When a neutral vacancy on the magnesium sublattice (V_Mg) in MgPt6Sn (P4/mmm) (32-atom supercell, elemental reference states) is calculated with MS0 (remark: doubtful: it includes the strain energy of another functional's geometry), the E_f is 4.0 eV. When ZrMnFeP2 (I-4m2) is calculated with hybrid DFT (HSE06), the electronic density of states near the Fermi level (within about 0.4 eV) is 0.303 states/eV per atom. We ran MEAM (force field) on the (001) surface of VPd (P4/nmm) (11.9 Å film) and found that its specific surface energy is 2.5 J m-2. We ran DFT-PBEsol on FrMnBr3 (P63/mmc) (remark: not the ground state; without LO-TO splitting) and found that its highest-frequency Γ mode without LO–TO splitting is 221 1/cm. When Zr2FePd9 (P4/mmm) is calculated with DFT (r2SCAN), the electronic density of states near the Fermi level (within about 0.4 eV) is 0.348 states/eV per atom, the near-EF spin polarization is -24.64 % and the largest local magnetic moment (spin contribution) is 3.699 μB. When a mercury atom occupying a zinc lattice site (Hg_Zn) (site 5 of 5) in CdZn5Se4Te2 (Cm) (on 1 of 15 sublattice sites) is calculated with PET-MAD-S 1.6 (machine-learned potential), the energy of substitution is 1.2 eV. When the (10-11) surface of STO (SrTiO3) (R-3) (4.4 Å thin film) is calculated with PBEsol+U, the electron affinity χ is 0.6 eV. In the lab, SrTiO3 (Pm-3m) shows an electron affinity of 3.9 eV. When RaS2(010) (C2/c) (7.2 Å thin film) is calculated with hybrid DFT (HSE06), the VBM depth below vacuum is 4.0 eV. When Sc2SbTe (P4/mmm) is calculated with r2SCAN+SOC (remark: doubtful), the electronic density of states near the Fermi level (within about 0.4 eV) is 0.501 states/eV per atom. We ran MACE-MPA-0 (machine-learned potential) on Se substituting for Br in InSb2O4Br (P4/mmm) (1 in 4) and found that its energy of substitution is 1.7 eV. When Nb3WC4 (Fmm2) is calculated with PBEsol+DMFT, the max. long-lived d moment (PM state) is 0.090 μB, the largest unscreened (instantaneous) d-shell local moment is 1.655 μB and the quasi-particle mass in units of the bare band mass is 1.055. When a neutral Ag vacancy in Rb2ThAg2Se4 (C2/m) (27-atom cell) is calculated with DFT (r2SCAN), the calculated widest DOS gap near the Fermi level EF is 1.791 eV and the calculated energy of the lowest unoccupied state relative to the highest occupied state is 0.000 eV. We ran DFT (r2SCAN) on Sr2Cu2CoO2Se2 (I4/mmm) and found that its electronic density of states near the Fermi level (within about 0.2 eV) is 0.256 states/eV per atom, its near-EF spin polarization is -77.67 % and its largest local magnetic moment (spin contribution) is 2.169 μB. When ZrTiZnGa(100) (I-4m2) (8.3 Å thin film) is calculated with PET-MAD-S 1.6 (machine-learned potential), the specific surface energy is 1.8 J m-2. We ran r2SCAN+rVV10 on MgSnFeF6(100) (C2) (10.5 Å thin film) (remark: doubtful: it includes the strain energy of another functional's geometry) and found that its specific surface energy is 0.5 J m-2. We ran r2SCAN+D3(BJ)-ATM on the (110) surface of strontium diphosphate (Sr2P2O7) (C2/m) (11.4 Å thin film) and found that its electron affinity χ is 0.8 eV. We ran DFT (r2SCAN) on Zr4ZnSb(101) (P4/mcc) (4.3 Å thin film) and found that its specific surface energy is 1.4 J m-2. We ran DD-PBE0 on neutral nitrogen in an interstitial position (N_i) in lithium hexafluorohafnate (Li2HfF6) (P-31m) (simulation box of 27 atoms) (remark: doubtful: a missing or small moment may come from starting with too little spin, or none) and found that its net magnetic moment of the simulation cell (spin only) is 1 μB and its largest local magnetic moment (spin contribution) is 0.659 μB. When Ca5Sc3 (Cmmm) is calculated with r2SCAN-L, the electronic density of states near the Fermi level (within about 0.4 eV) is 1.770 states/eV per atom. When the (001) surface of BaIr2 (P4332) (8.4 Å film) is calculated with hybrid DFT (HSE06) (remark: doubtful: it includes the strain energy of another functional's geometry), the specific surface energy is 1.3 J m-2. When a free-standing 2D crystal of In2Ga4Te3S3 (Cm) (layer number N = 1) is calculated with r2SCAN+D3(BJ), the mean nearest-neighbor separation is 2.483 Å, the vertical height h between the lowest and highest atoms is 5.578 Å, the cell parameter a is 3.931 Å and the b-axis length is 22.61 Å. We ran PET-OMAD-S (machine-learned potential) on NbW4Mo2(010) (Fmm2) (8.9 Å thin film) and found that its specific surface energy is 3.2 J m-2. We ran hybrid DFT (HSE06) on ordered In0.75Ga0.25P0.25Sb0.75(010) (Cm) (4.4 Å thin film) and found that its electron affinity χ is 3.5 eV. When Ti4TlIn3Sn4 (Cm) is calculated with DFT (r2SCAN), the V/N is 21 Å³ per atom. We ran DFT-PBEsol on a manganese atom occupying a copper lattice site (Mn_Cu) in ordered ZrCuSiAs0.5P0.5 (P4mm) (on 1 of 8 sublattice sites) and found that its cell parameter a is 3.601 Å, its lattice parameter c is 9.416 Å, its avg. dopant–NN distance (8 neighbors) is 2.491 Å and its relative variation of the volume per atom is 0.022 %. When Hf6Zr2CN7 (Pmmm) is calculated with hybrid DFT (HSE06), the electronic density of states near the Fermi level (within about 0.4 eV) is 0.231 states/eV per atom. When a film, in (001) orientation, of Co3PtNi2 (roughly 10 Å in thickness, outermost Co sites occupied by Cu) is calculated with DFT (r2SCAN) (remark: doubtful), the near-EF spin polarization is -66.30 %. We ran BEEF-vdW on hexagonal PtSn and found that its electronic density of states near the Fermi level (within about 0.4 eV) is 0.348 states/eV per atom. When a gold atom occupying a silicon lattice site (Au_Si) in barium disilicide (BaSi2) (P6/mmm) (on 1 of 24 sublattice sites) is calculated with r2SCAN+SOC (remark: doubtful: the cells may differ in a second way, such as a distortion that only some of them made, so their differences needn't come from the stated change), the electronic density of states near the Fermi level (within about 0.4 eV) is 0.442 states/eV per atom. We ran BEEF-vdW on TiMnPd6Zn8 (I4/mmm) (remark: doubtful) and found that its V/N is 15 Å³ per atom. When a manganese atom occupying a cobalt lattice site (Mn_Co) (12-fold site) in GdCo9Si2 (I41/amd) (on 1 of 18 sublattice sites) is calculated with GAM, the electronic density of states near the Fermi level (within about 0.4 eV) is 1.090 states/eV per atom, the near-EF spin polarization is -58.31 %, the net magnetic moment of the simulation cell (spin only) is 38.4 μB and the largest local magnetic moment (spin contribution) is 6.621 μB. We ran rVV10 on a neutral niobium-on-tungsten antisite (Nb_W) (next to 3 S and 3 Te) in ordered NbWS0.5Te3.5 (P3m1) (36-atom supercell, elemental reference states) and found that its E_f is -1.6 eV.